DFT results

When a neutral missing indium atom (V_In) (site 1 of 6) in In6P2AsSb3 [Pmm2] (pure-element reservoirs, 24-atom supercell) is calculated with LDA (remark: doubtful: it includes the strain energy of another functional's geometry), the formation energy E_f is 4.07 eV.